Calculations on L12 VCo3 with DFT-LDA yield a softest optical mode frequency at q = 0 (negative if unstable) of 213.0 1/cm. Calculations on YHfTiIr2 (F222) with DFT (r2SCAN) yield a mass density of 11.36 g cm⁻³, an average nearest-neighbour interatomic distance of 2.724 Å, an average distance from Ti to its 4 nearest neighbors of 2.609 Å and an average distance from Hf to its 4 nearest neighbors of 2.609 Å. With DFT (r2SCAN), we obtain for Ge2 Mo2 Ta1 Zr1 (P4mm) a mean density of states in a window of roughly ±0.2 eV centred on EF of 0.657 states/eV per atom. With DFT (PBEsol), we obtain for ordered Sn0.25Si0.75O2 (P3) an enthalpy of formation of -2.45 eV per atom. With PET-OMat-S (machine-learned potential), we obtain for Ga1 In3 N7 Sc3 (R3m) (biaxially strained by -1% in the (0001) plane) a mean atomic volume of 11.7 Å3/atom. Calculations on NbV2Ga3 (C2/m) with hybrid DFT (HSE06) (remark: without LO-TO splitting) yield a highest Γ-point phonon frequency of 296 1/cm. Calculations on I6 La1 Rb1 Tl2 (R3) with SevenNet-0 (machine-learned potential) yield a C44 of 2.07 GPa, a VRH Poisson's ratio of 0.420, an aggregate compressional wave velocity VP of 1.443 km/s, a S-wave velocity of the polycrystalline material of 0.537 km/s and a Debye temperature (elastic) of 48.36 K. Calculations on In2 O6 Zn3 (R3m) with hybrid DFT (HSE06) yield a mass density of 6.170 g cm⁻³, an average nearest-neighbour interatomic distance of 2.002 Å, an a of 3.408 Å, a lattice parameter c of 41.90 Å and a mean bond length between the Zn site and its 4 nearest neighbours of 2.024 Å.